{"compound": "Ga₂AlAsTe₃", "space_group": "Cm, monoclinic", "method": "r²SCAN", "shear modulus [GPa]": 26, "Young's modulus [GPa]": 64}
{"compound": "scandium molybdenum nitride Sc₃MoN₄", "space_group": "I4̄3m, cubic", "method": "r²SCAN", "shear modulus [GPa]": 171, "Young's modulus [GPa]": 415}
{"compound": "Ta8Tc", "space_group": "I4/mmm", "method": "r²SCAN+rVV10", "shear modulus [GPa]": 78, "Young's modulus [GPa]": 209}
{"compound": "rock-salt CdS", "space_group": "Fm-3m", "method": "r²SCAN", "shear modulus [GPa]": 39, "Young's modulus [GPa]": 100, "measured": "CdS (P63mc): shear modulus 15 GPa, Young's modulus 45 GPa"}
{"compound": "LaGeSbO₆", "space_group": "P312, trigonal", "method": "r²SCAN", "shear modulus [GPa]": 64, "Young's modulus [GPa]": 169}
{"compound": "MnP-type NiSi", "space_group": "Pnma, orthorhombic", "method": "r²SCAN", "shear modulus [GPa]": 93, "Young's modulus [GPa]": 239, "measured": "NiSi (Pnma): Young's modulus 132 GPa (average for polycrystalline thin film)"}
{"compound": "hafnium zinc nitride Hf₃ZnN", "space_group": "Cmcm, orthorhombic", "method": "r²SCAN", "shear modulus [GPa]": 104, "Young's modulus [GPa]": 256}
{"compound": "La₆Ge₂AsTe₃", "space_group": "C2/m, monoclinic", "method": "r²SCAN+rVV10", "shear modulus [GPa]": 36, "Young's modulus [GPa]": 90}
{"compound": "AsS₂", "space_group": "P2₁, monoclinic", "method": "r²SCAN+rVV10", "shear modulus [GPa]": 12, "Young's modulus [GPa]": 30}
{"compound": "intermetallic Sc₂MgZn₃", "space_group": "P3̄m1, trigonal", "method": "r²SCAN", "shear modulus [GPa]": 47, "Young's modulus [GPa]": 116}
{"compound": "niobium telluride Nb₂Te", "space_group": "C2/m, monoclinic", "method": "r²SCAN", "shear modulus [GPa]": 54, "Young's modulus [GPa]": 138}
{"compound": "wadeite-type Rb₂TiSi₃O₉", "method": "r²SCAN", "shear modulus [GPa]": 56, "Young's modulus [GPa]": 135}